Al4 C2 S1 Se1 [No. 82]; PET-OMat-S (machine-learned potential); E_f -0.5 eV/atom
Ir2 Mg3 Rh1 Si3 [No. 189]; SG4; E_f -0.5 eV/atom